## Sr3Cu9Al2 (C2/m), Zn substituting for Cu (4-fold site), 1 in 18
r2SCAN results
density of states within about 0.4 eV of the Fermi level: 0.428 states/eV per atom

## Ti3C2Si (P63/mmc)
PBEsol results
density of states within about 0.4 eV of the Fermi level: 0.305 states/eV per atom